First-principles data

Within PBE0, BaCaHf2O6 (space group Pmm2) (at 6 GPa) is found to have a calculated direct gap Eg,dir of 6.170 eV.